[r²SCAN+rVV10] clean copper (111) surface, Hf(NO3)4 adsorbed on a full inhibitor layer of acetic acid (bound by AcOH → C2H3O2* + ½ H2; 6.7 per nm²), less one molecule per cell,, 1.48 nm² supercell: shortest distance from the molecule's O to the surface's Cu = 2.72 Å, height of the precursor's Hf above the undisturbed layer's top heavy atom = 2.3 Å, net Bader charge of the adsorbed molecule = -0.30 e